Simulation summary

ordered Hg0.5Zn0.5F2 (Cmc21) | r2SCAN | E_f -2.03 eV/atom